First-principles data

Formula  Symmetry  Theory  Width of the energy range where the principal components of Re ε differ in sign [eV]  Mean interband ε″ (800–2500 nm)
MoNi3Pd3  P63/m, #176  r²SCAN  0.00  81
Li2MgSbS4  Imma, #74  r²SCAN  0.00  0.52
La2PdCu  Amm2, #38  r²SCAN  0.00  34
Hf4GeC2Bi  P-6m2  r²SCAN  0.00  30
Au3Sn2Si  C2/c, #15  r²SCAN  0.00  38
Th2NiB10  Pbam, #55  r²SCAN  0.00  23
Ba2PtGa7  P-4m2, #115  r²SCAN  0.00  34
BaPt3Ga5  Cmcm, #63  r²SCAN  0.00  38
Zr2Ag3Au2  Cmmm, #65  r²SCAN  0.00  45
TaNb3Mo  P-1, #2  r²SCAN  0.00  35
LaCu3  Pmmn  r²SCAN  0.00  49
MgInSn6  P4/mmm, #123  r²SCAN  0.00  91
BaPd2Zn5  Immm, #71  r²SCAN  0.00  52
Ta5NbMo6  Immm, #71  r²SCAN  0.00  30
TmCuSi  P63/mmc, #194  r²SCAN  0.18  32
HfNb2Mo2  Cmcm, #63  r²SCAN  0.00  42
TiP-type HfAs  -  r²SCAN  0.00  36
Ni2Ge  Pmmn, #59  r²SCAN  0.00  34
CuAu3Ga2  Pmmn, #59  r²SCAN  0.00  54
LaCuIn6  P4/mmm, #123  r²SCAN  0.00  45
La4TiN5  I4, #79  r²SCAN  0.00  3.3
Li3Hg2Tl  P4/mmm, #123  r²SCAN  0.00  31
Ti8PdZn3  P4/mmm, #123  r²SCAN  0.00  30
MnPdAu2  I-4m2, #119  r²SCAN  0.00  18